First-principles data

1. T′-lanthanum cuprate: PBEsol+DMFT largest persistent d-electron local moment in the paramagnet 0.155 μ_B, highest instantaneous on-site magnetic moment of the d electrons 0.729 μ_B, effective mass enhancement 1.472
2. Heusler MnFe2Si, [110], [001] shear strain component = +1.2%: PBEsol+DMFT largest persistent d-electron local moment in the paramagnet 2.685 μ_B, highest instantaneous on-site magnetic moment of the d electrons 3.028 μ_B